DFT results

- luzonite-type InGa₃As₄: r2SCAN+rVV10 mass density 5.43 g/cm3, decomposition energy ΔEd (compound minus competing phases) 20 meV/atom, cohesive energy Ec 3.40 eV per atom
- Cs₈Sn₇MoI₈O₄₈ [No. 5]: DFT (r2SCAN) mass density 4.68 g/cm3, decomposition energy ΔEd (compound minus competing phases) 50 meV/atom, cohesive energy Ec 3.69 eV per atom
- Ti4WGe5Sb5 [Fmmm]: DFT (r2SCAN) mass density 7.64 g/cm3, decomposition energy ΔEd (compound minus competing phases) 199 meV/atom, cohesive energy Ec 4.08 eV per atom, D(EF) 0.35 per eV per atom
- Ca₂TeS [No. 166]: r2SCAN+rVV10 mass density 3.67 g/cm3, decomposition energy ΔEd (compound minus competing phases) 52 meV/atom, cohesive energy Ec 4.66 eV per atom
- HgCdTe₂ [No. 160]: r2SCAN+rVV10 mass density 6.80 g/cm3, decomposition energy ΔEd (compound minus competing phases) 4 meV/atom, cohesive energy Ec 2.10 eV per atom
- Zn₃Sn₃As₂P₄ [No. 122]: r2SCAN+rVV10 mass density 4.93 g/cm3, decomposition energy ΔEd (compound minus competing phases) 4 meV/atom, cohesive energy Ec 3.24 eV per atom
- BaCu₂O₄ [No. 62]: DFT-PBEsol mass density 5.06 g/cm3, decomposition energy ΔEd (compound minus competing phases) 32 meV/atom
- Ta₇S [No. 129]: r2SCAN+D4 mass density 15.24 g/cm3, D(EF) 0.89 per eV per atom